Calculated properties

Compound	Symmetry	Method	Remark	Alloy formation enthalpy from the I41md parent compounds Ga2S3 and Ga2Te3 [meV per atom]
monoclinic Ga4STe5	Cm	WC	doubtful: it includes the strain energy of another functional's geometry	-7.864